First-principles data

| formula | system | method | remark | result |
|---|---|---|---|---|
| bare GaAs(111)B-(2×2) | neutral Mg atom on Ga's site, 1.66 nm² cell | r2SCAN+rVV10 | this method missed its lab check; may include the trapping of the dopant's carrier | segregation energy from the sixth atomic layer to the second atomic layer (negative if favourable) -0.06 eV; segregation energy from the sixth atomic layer to the fourth atomic layer (negative if favourable) -0.08 eV |
| clean AlN(0001)-2×2 with Al adatoms | neutral P atom on N's site, 1.00 nm² cell | rev-vdW-DF2//r2SCAN+rVV10 | r2SCAN+rVV10 missed its lab check | segregation energy from the sixth atomic layer to the second atomic layer (negative if favourable) -2.01 eV |